First-principles data

crystal, system, functional, remark, lg(k_des/s⁻¹) at T = 200 °C, lg(k_des/s⁻¹) at T = 300 °C, lg(k_des/s⁻¹) at T = 400 °C
AlCl2F adsorbed on the (100) facet of NiAl with Al as the terminating layer, -, detailed balance with unit sticking on RPBE//rev-vdW-DF2, the same calculation in rev-vdW-DF2 missed its lab check on binding energies, -3.4, 0.1, 2.6
Ir(EtCp)(chd) adsorbed on Ir(100), "chd: 1,3-cyclohexadiene", detailed balance with unit sticking on rev-vdW-DF2, "this method missed its lab check on binding energies; an adsorbed state has a lower form, perhaps behind a barrier", 0.9, 3.8, 5.8